When V<sub>2</sub>TaTiC<sub>4</sub> in C2/m is calculated with PBE, the N(E) within ~0.2 eV of E<sub>F</sub> is 0.437 states/eV per atom.
We ran r²SCAN+D3(BJ) on LiO<sub>8</sub> in C2/m (+1% (001) biaxial strain) and found that its N(E) within ~0.2 eV of E<sub>F</sub> is 0.375 states/eV per atom.
We ran PBEsol on TaNi3 in Pmmn (+0.5% uniaxial strain along [001]) and found that its N(E) within ~0.2 eV of E<sub>F</sub> is 0.633 states/eV per atom.
We ran rev-vdW-DF2 on WTiS<sub>3</sub>Se in P3m1 (at 3 GPa) and found that its N(E) within ~0.2 eV of E<sub>F</sub> is 0.284 states/eV per atom.
We ran PBEsol on ScGe in Cmcm (+1% (100) biaxial strain) and found that its N(E) within ~0.2 eV of E<sub>F</sub> is 0.514 states/eV per atom, its mean carrier speed at the Fermi energy is 4.365 10⁵ m/s, its ΔE vs. the undeformed cell is 1.985 meV atom⁻¹ and its average in-plane stress (tensile positive) is 1.837 GPa.
We ran LDA on rocksalt NbC in Fm-3m (lattice parameters set to NbN values) and found that its N(E) within ~0.2 eV of E<sub>F</sub> is 0.346 states/eV per atom.
When VReS₄ in P-6m2 is calculated with PBE+D3(BJ), the N(E) within ~0.2 eV of E<sub>F</sub> is 0.906 states/eV per atom.
When ordered Sn<sub>0.125</sub>Si<sub>0.375</sub>Ge<sub>0.5</sub> in P3m1 is calculated with PBE, the N(E) within ~0.2 eV of E<sub>F</sub> is 0.027 states/eV per atom.
We ran PBEsol on VAsF in Cmmm (remark: not the ground state) and found that its N(E) within ~0.2 eV of E<sub>F</sub> is 0.661 states/eV per atom, its spin polarization ratio near the Fermi energy is 59.20 % and its highest spin magnetic moment among all atomic sites is 1.708 μ_B.
When ordered Cd<sub>0.5</sub>Hg<sub>0.5</sub>Ac<sub>2</sub>Ge in R-3m is calculated with r2SCAN, the N(E) within ~0.2 eV of E<sub>F</sub> is 0.846 states/eV per atom.
We ran LDA on Ag6SbBi in P-6m2 (remark: doubtful) and found that its N(E) within ~0.2 eV of E<sub>F</sub> is 0.222 states/eV per atom.
When marcasite-type CuSe<sub>2</sub> (+1.6% (001) biaxial strain) is calculated with PBE+D3(BJ), the N(E) within ~0.2 eV of E<sub>F</sub> is 0.483 states/eV per atom.
When Sr<sub>2</sub>TiNbO<sub>6</sub> in P4/mmm is calculated with PBE+U, the N(E) within ~0.2 eV of E<sub>F</sub> is 0.201 states/eV per atom.
We ran PBE+D3(BJ) on ordered In<sub>0.5</sub>Ga<sub>0.5</sub>AlSe<sub>3</sub> in R3 (remark: doubtful) and found that its N(E) within ~0.2 eV of E<sub>F</sub> is 0.012 states/eV per atom.
We ran SCAN on WC-type WN and found that its N(E) within ~0.2 eV of E<sub>F</sub> is 0.486 states/eV per atom and its mean carrier speed at the Fermi energy is 7.400 10⁵ m/s.
We ran LDA on Pd<sub>6</sub>Ge<sub>2</sub>Si in P-62m and found that its N(E) within ~0.2 eV of E<sub>F</sub> is 0.261 states/eV per atom.
When CuZnO<sub>2</sub> in P3m1 is calculated with PBE, the N(E) within ~0.2 eV of E<sub>F</sub> is 0.661 states/eV per atom and the mean carrier speed at the Fermi energy is 2.152 10⁵ m/s.
When LaPb3 in Pm-3m is calculated with PBEsol, the N(E) within ~0.2 eV of E<sub>F</sub> is 0.667 states/eV per atom, the Hill-averaged shear modulus G<sub>H</sub> is 23.99 GPa, the modulus of elasticity (Hill average) is 62.86 GPa, the single-crystal elastic constant C11 is 76.24 GPa, the single-crystal elastic constant C12 is 44.66 GPa and the single-crystal elastic constant C44 is 31.75 GPa.
We ran PBE on SrNbO<sub>3</sub> in Cmcm (at 5 GPa) and found that its N(E) within ~0.2 eV of E<sub>F</sub> is 0.335 states/eV per atom and its enthalpy relative to the Pm-3m phase is 110.9 meV atom⁻¹.
We ran PBE on AuNiIn<sub>8</sub> in C222 (remark: doubtful: the k-mesh, or the interpolation on it, may be too coarse) and found that its N(E) within ~0.2 eV of E<sub>F</sub> is 0.464 states/eV per atom.
We ran LDA on MoNI in P-6m2 (at 1.5 GPa) and found that its N(E) within ~0.2 eV of E<sub>F</sub> is 0.414 states/eV per atom.
When VTa<sub>2</sub>NbC<sub>4</sub> in Pmm2 (uniaxially strained by -2.25% along [100], zero transverse strain) is calculated with LDA (remark: doubtful: the average over energy may be far from the value at the Fermi level itself, and can even change the other way), the N(E) within ~0.2 eV of E<sub>F</sub> is 0.384 states/eV per atom.
When MoRe in P3m1 (at 4 GPa) is calculated with TPSS, the N(E) within ~0.2 eV of E<sub>F</sub> is 1.107 states/eV per atom and the mean carrier speed at the Fermi energy is 3.762 10⁵ m/s.
We ran LDA on B20 MnSi in P2<sub>1</sub>3 ((001) biaxial strain, ε<sub>∥</sub> = +1%, ε<sub>⊥</sub> = 0) and found that its N(E) within ~0.2 eV of E<sub>F</sub> is 0.839 states/eV per atom, its spin polarization ratio near the Fermi energy is -26.72 % and its highest spin magnetic moment among all atomic sites is 0.855 μ_B. In experiments on unstrained MnSi (B20, P213), the ordered moment is 0.4 μB (for Mn, approximate, low-temperature helical phase).